DFT results

AlN(10-10), with one OH on each top Al and one H on each top N, after replacing 6.5 OH per nm² by F, 0.93 nm² supercell
functional: HSE06//r²SCAN+rVV10
remark: the starting surface has a lower form
energy of the highest occupied electronic state in the slab's upper half, with the vacuum level at zero: -9.16 eV
LUMO energy of the top half of the slab with respect to the vacuum level: -2.70 eV

F-substituted α-cristobalite SiO2(101) (4.9 F/nm² before substitution, 1.8 O/nm² removed, 2 F added per O removed), 1.63 nm² supercell
functional: r²SCAN+rVV10
energy of the highest occupied electronic state in the slab's upper half, with the vacuum level at zero: -9.54 eV
LUMO energy of the top half of the slab with respect to the vacuum level: -2.35 eV

initially bare β-Si3N4(10-10), after adsorbing 1.5 Cl per nm², 1.32 nm² cell
functional: HSE06//r²SCAN+rVV10
remark: a rebuilt layer, which a real surface needn't reach
energy of the highest occupied electronic state in the slab's upper half, with the vacuum level at zero: -6.62 eV
LUMO energy of the top half of the slab with respect to the vacuum level: -4.81 eV